Calculated properties

wurtzite Zn0.67Mg0.33O with Y on 12.5% of the cation sites and compensating vacancies on 6.25% of the cation sites, stress-free, one quasi-random Zn23Mg16Y6O48 cell; LDA (remark: not checked against measurements); static dielectric constant perpendicular to c at fixed strain: 8.65; εzz (static, z ∥ c) at constant strain: 11.53
gas-phase reaction Ti(OiPr)4 → Ti(OiPr)3 + OiPr; a collision-limit estimate on ωB97M-V//PBE0-D3(BJ) (remark: not checked against measurements); log10 k∞ (s⁻¹), upper bound, 200 °C: -21.1; log10 k∞ (s⁻¹), upper bound, 300 °C: -13.5; log10 k∞ (s⁻¹), upper bound, 400 °C: -8.2
α-cristobalite SiO2(101) surface with 4.9 single silanol groups per nm², P atom (in a molecule with no bond to the surface; bonded to 3 O and C) of intact adsorbed BuPO3H2, at a coverage of 0.61/nm²; r2SCAN ΔSCF on r2SCAN+rVV10 geometries (remark: not checked against measurements); core-level P 2p3/2 binding-energy shift (relative to P bonded to 3 O and C in gaseous BuPO3H2): -0.01 eV; initial-state part of the P 2p3/2 shift (relative to P bonded to 3 O and C in gaseous BuPO3H2): 0.78 eV; final-state (screening) part of the P 2p3/2 shift (relative to P bonded to 3 O and C in gaseous BuPO3H2): -0.79 eV
adsorbed CoH(PF3)2 on Si-terminated CoSi2(111); rev-vdW-DF2; nearest surface Si distance from adsorbate Co: 2.42 Å; shortest bond between an Co atom of the adsorbate and an Co atom of the surface: 2.74 Å; nearest surface Co distance from adsorbate H: 1.71 Å; Co-P bond length of the adsorbed species: 2.09 Å; F-P bond length of the adsorbed species: 1.58 Å; Co-H bond length of the adsorbed species: 1.70 Å
AlN(0001) with 3/4 ML NH2 and 1/4 ML NH3 on the top-layer Al atoms, reaction NH2* + BuPO3H2 → O2P(OH)Bu* + NH3 (BuPO3H2 = butylphosphonic acid), 1.00 nm² supercell; ωB97M-V//r2SCAN+rVV10 (remark: r2SCAN+rVV10 missed its lab check on barriers; a higher saddle may lie on the way; the polar slab has an unscreened field); activation barrier relative to the adsorbed state: 2.83 eV; transition-state level, with the zero of energy at the separated reactants: 1.82 eV
zinc-blende gallium monoarsenide, O_As–V_Ga, ground-state structure at each charge state q; HSE06; minimum principal component of the elastic dipole tensor for q = 0 (positive = expansive): -18.4 eV; second-largest principal component of the elastic dipole tensor for charge state 0 (positive if the defect expands the lattice): -18.4 eV; elastic dipole tensor, max. principal value (q = 0, > 0 for expansion): -1.6 eV
HF attack on Ge(GeH3)3–OH (molecular model of germanium) in water with cleavage of the Ge–O bond, 3 additional explicit water molecules, 1 M etchant, direct pathway without adduct formation; PBE0-D3(BJ)/SMD//B3LYP-D4 (remark: this method missed its lab check); Gibbs free energy barrier at 25 °C (largest rise from the reactants or any preceding minimum): 77.1 kJ mol⁻¹; log₁₀(k_TST/s⁻¹) per bond (25 °C, [etchant] = 1 M): -0.7
CrO3F2²⁻ (aq), five-coordinate TBP, S = 0; ωB97M-V/SMD//B3LYP-D4 with 12 explicit outer waters; total outer-water charge (IAO): -0.42 e
a single Co adatom on bare Si(100), with buckled dimers (p(2×2)); r2SCAN+rVV10; d_min(adatom–Si) at the saddle point of the lowest-energy hopping path: 2.20 Å; perpendicular height at the transition state for the most favourable hop, referenced to the clean surface's highest atom: 1.35 Å; Bader charge at the saddle point of the lowest-barrier hop: 0.05 e; abs(μ_spin) on the adatom (Hirshfeld, easiest-hop saddle): 2.22 μ_B
clean Mo(110) surface, reaction Hf(NMe2)4 → C8H23HfN4* + H* (by C-H scission; Hf(NMe2)4 = tetrakis(dimethylamido)hafnium) at a full inhibitor layer of ethanol (bound by EtOH → C2H5O* + ½ H2; 5.9 per nm²), in-plane cell area 1.54 nm², pressure of the gas 10 Pa; transition-state theory on rev-vdW-DF2//r2SCAN+rVV10 (remark: not checked against measurements; an unconfirmed saddle; with estimated vibrations); Arrhenius activation energy of the reaction from the adsorbed state at 250 °C: 1.61 eV; log10[k(250 °C)/s⁻¹] for the adsorbed precursor state reacting: -6.4; log10 of the backward rate constant (s⁻¹) at 250 °C: 5.1; log10 of the reactive uptake coefficient at 250 °C: -21.2
reaction AlH2(EtCp)* → AlH2* + (EtCp)* on Al/Ni-terminated NiAl(110); RPBE//rev-vdW-DF2 (remark: this method puts whole depositions too far uphill); reaction energy with each species adsorbed separately: 0.92 eV
gaseous MoClBr⁺, quartet, cation of: bromochloromolybdenum; ωB97X-D3(BJ); harmonic wave number ν̃ of vibration 1 of 3 in order of increasing energy: 74 cm^-1; harmonic wave number ν̃ of vibration 2 of 3 in order of increasing energy: 350 cm^-1; harmonic wave number ν̃ of vibration 3 of 3 in order of increasing energy: 494 cm^-1
the aqueous cleavage of the B-O bond of B(OH)F-OSi(OH)3 (a cluster model of borosilicate glass) by water, 3 further explicit waters, in pure water, associative path; ωB97M-V/SMD//B3LYP-D4 (remark: this method missed its lab check); gas-phase electronic component of the free-energy barrier at 25 °C: -22.9 kJ mol⁻¹; solvation part of ΔG_act (continuum model, T = 25 °C): -7.0 kJ mol⁻¹; zero-point vibrational energy (ZPVE) contribution to the Gibbs energy of activation at 25 °C: 9.7 kJ mol⁻¹; thermal enthalpy contribution to the Gibbs free energy of activation at 25 °C: -3.7 kJ mol⁻¹; entropy term (-TΔS) of the free energy barrier at 25 °C: 53.0 kJ mol⁻¹
the reaction MoF5* + SiI3* → MoF4* + SiFI3* on Si-terminated tetragonal MoSi2(112); optB88-vdW//rev-vdW-DF2 (remark: the same calculation in rev-vdW-DF2 missed its lab check; only an estimate, as no saddle converged); activation barrier from reactants adsorbed at infinite separation: 2.62 eV
V_O near an interface of HfO2/SiO2/Si(001), 2.2 Å into amorphous SiO2 from interface 4, the lower (001) face of Si against SiO2, site bonded to 2 Si; HSE06 (remark: one site in one model); total spin magnetization in charge state 0: 0.00 μ_B; closest Si–Si distance across the vacancy at charge 0: 2.39 Å
amorphous indium zinc oxide with an atomic In:Zn ratio of 1:2, In atom (with a share of the trapped electrons; neighbours O at 2.13, 2.14, 2.25 and 2.31 Å; nearest metal In at 3.00 Å; 4.82 Å from the defect) at an O vacancy holding one H (charge -1; as H on metal; the missing O was bonded to 2 In and 2 Zn; nearest metals Zn at 1.9 Å, Zn at 2.0 Å, In at 2.2 Å, In at 2.4 Å and Zn at 3.3 Å); HSE06 ΔSCF on r2SCAN geometries (remark: not checked against measurements; a learned potential made the glass; it may ionize in a larger cell; metals trap two of the electrons, and in HSE06 such forms are almost never as stable as charge +1; without the cell's charged background, about 0.2 eV higher per unit of positive charge); In 3d core-level shift (CLS) from the mean In binding energy in the pristine film: -0.81 eV
SiH2F(ads) → SiH2(ads) + F(ads) on CoSi(100) with mixed Co/Si termination; r2SCAN+rVV10//rev-vdW-DF2 (remark: not checked against measurements; the slab's lower magnetic state isn't used); reaction energy with each species adsorbed separately: 0.30 eV
H-covered pseudomorphic Si0.75Ge0.25(001)-2×1 with the in-plane lattice of Si, film strain −1.0%, reaction SiCl2(g) + H* → SiHCl2* (insertion in a surface bond) at a surface Si atom, 2.36 nm² surface cell; rev-vdW-DF2//r2SCAN+rVV10 (remark: not checked against measurements; one random arrangement of the alloy); Ea from the adsorbed state: 0.66 eV; ΔE‡ measured from the infinitely separated reactants: 0.10 eV; reverse activation barrier Ea(rev): 1.82 eV; overall energy barrier (largest rise from any state to a later one): 0.66 eV
clean W(110) surface, H2O adsorbed on a full inhibitor layer of benzaldehyde (bound by benzaldehyde → C7H5O* + ½ H2; 2.0 per nm²), 1.48 nm² supercell; rev-vdW-DF2//r2SCAN+rVV10 (remark: r2SCAN+rVV10 missed its lab check on layers' densities and losses; includes a rearrangement of the surface); energy change on adsorption of the intact molecule (negative if bound): -0.35 eV
rutile TiO2 (P42/mnm), Ga on Ti's site, charge 0, spin 1/2, about C1 symmetry, nucleus: Ga with 6 O at 1.93 to 2.04 Å, part of the defect, 2.04 Å from the atom with the most spin; HSE06; ⁶⁹Ga quadrupole coupling constant: -8.45 MHz; EFG asymmetry parameter η: 0.17; N↑ − N↓ in the atom's Voronoi cell: -0.006 electrons; integrated s spin density inside the atomic PAW sphere: -0.003 electrons; spin-up minus spin-down p occupation in the atom's PAW sphere: -0.006 electrons
reaction Cr(CO)5(g) + e⁻ → Cr(CO)4⁻(g) + CO(g); PBE0-D3(BJ)//ωB97X-D3(BJ) (remark: not checked against measurements); thermochemical reaction threshold ΔE(0 K): -0.03 eV
low-density a-InGaZnO4 (ρ = 5.24 g/cm³), Zn atom (bonded to 4 O; 2.58 Å from the defect) at interstitial H (charge +1; as a hydroxyl; nearest metals Ga at 2.3 Å, Zn at 2.6 Å, In at 2.6 Å, Zn at 3.1 Å and Zn at 3.4 Å); HSE06 on r2SCAN geometries (remark: such values missed their lab check; a learned potential made the glass); ⁶⁷Zn C_Q: 32.1 MHz
gas-phase dissociation FeCp(NH2) → Fe(NH2) + Cp; ωB97M-V//ωB97X-D3(BJ) (remark: not checked against measurements; a ground state's spin is unsure); bond dissociation energy at 0 K: 3.83 eV
reaction BCl3(g) + SiHCl3(g) → BCl2SiCl3(g) + HCl(g); ωB97M-V//ωB97X-D3(BJ); Eckart transmission coefficient for the highest-energy transition state at 100 °C: 1.8; Eckart transmission coefficient for the highest-energy transition state at 200 °C: 1.4; Eckart transmission coefficient for the highest-energy transition state at 300 °C: 1.3; Eckart transmission coefficient for the highest-energy transition state at 400 °C: 1.2
free pair of neutral chlorine and barium atoms, unrestricted formalism, lowest electronic state obtained; scalar-relativistic ωB97M-V (remark: unlike r2SCAN's); net number of unpaired electrons at 1.1 Å: 1; net number of unpaired electrons at 1.3 Å: 1
the reaction Ni(tmeda)Cl2(g) + 5 SiH2I2(g) → NiSi2(s) + tmeda(g) + 1/2 SiCl4(g) + 5/2 SiI4(g) + 5 H2(g), tmeda: tetramethylethylenediamine; ωB97M-V with measured sublimation enthalpies and rev-vdW-DF2's formation energy of the solid (remark: this method missed its lab check); enthalpy change of the reaction at 298 K: -1.65 eV
Al3Ti (titanium trialuminide) (I4/mmm), unsupported 0.46-nm-thick nanosheet with (112) faces, made, D022 structure, 2 atomic layers, 300 K, current along [11-1]; PBEsol on rescaled r2SCAN geometries (remark: not checked against measurements; functionals differ widely on its moments); conductance per unit width in the ballistic limit (Fermi energy shifted by -0.2 eV): 2.92 G₀/nm; conductance per unit width in the ballistic limit (Fermi energy shifted by -0.1 eV): 2.36 G₀/nm; conductance per unit width in the ballistic limit (Fermi energy shifted by +0.1 eV): 2.86 G₀/nm; conductance per unit width in the ballistic limit (Fermi energy shifted by +0.2 eV): 3.16 G₀/nm
the aqueous cleavage of the Ge-H bond of Ge(GeH3)2F-H (a cluster model of germanium) by F⁻, 3 further explicit waters, etchant at 1 mol/L, associative path; ωB97M-V/SMD//B3LYP-D4 (remark: this method missed its lab check; a structure keeps a stray imaginary mode); Gibbs free energy of the product complex relative to the separated reactants at 25 °C: 7.7 kJ mol⁻¹
monoclinic HfO2 (P21/c), Ru on Hf's site, charge -3, spin 1/2, about C1 symmetry, nucleus: O with 2 Hf at 1.93 to 1.94 Å, 3.13 Å from the atom with the most spin; r2SCAN on HSE06 geometries (remark: this charge is never the stable one); eQV_zz/h at the ¹⁷O nucleus: 1.26 MHz; N↑ − N↓ in the atom's Voronoi cell: 0.006 electrons
clean GaN(0001)-2×2 with Ga adatoms, strained by −3.0% in its plane, neutral Al atom on Ga's site, 0.99 nm² surface cell; rev-vdW-DF2//r2SCAN+rVV10 (remark: r2SCAN+rVV10 missed its lab check); segregation energy from the fifth atomic layer to an adatom's place (negative if favourable): 2.38 eV; segregation energy from the fifth atomic layer to the top atomic layer (a site that bears an adatom) (negative if favourable): 0.64 eV; segregation energy from the fifth atomic layer to the top atomic layer (a threefold site) (negative if favourable): 0.38 eV; third-atomic-layer segregation energy referenced to the fifth atomic layer (negative if exothermic): -0.07 eV
the reaction CH3CH(CH3)NC(CH3)(O)NCH(CH3)CH3* → CH3CH(CH3)NC(CH3)O* + CH3CH(CH3)N* on Cu(111); harmonic transition-state theory on optB88-vdW//rev-vdW-DF2 (remark: the same calculation in rev-vdW-DF2 missed its lab check on barriers); log10 k_fwd (s⁻¹) at 200 °C: 10.7; log10 k_fwd (s⁻¹) at 300 °C: 11.1; log10 k_fwd (s⁻¹) at 400 °C: 11.4; log₁₀(k_−1/s⁻¹), reverse step, per site with θ = 1 for each reacting adsorbate, T = 300 °C: -7.3
the reaction Ni(CO)4* → Ni(CO)3* + CO* on Ni/Si-terminated NiSi(010) (axes b < a < c); harmonic transition-state theory on optB88-vdW//rev-vdW-DF2 (remark: the same calculation in rev-vdW-DF2 missed its lab check on barriers; it probably has a faster way to split); log10 k_fwd (s⁻¹) at 200 °C: 10.5; log10 k_fwd (s⁻¹) at 300 °C: 10.9; log10 k_fwd (s⁻¹) at 400 °C: 11.2; log₁₀(k_−1/s⁻¹), reverse step, per site with θ = 1 for each reacting adsorbate, T = 300 °C: 2.7; log10 of the fraction of gas-phase collisions with the surface that lead to reaction at 300 °C: 0.0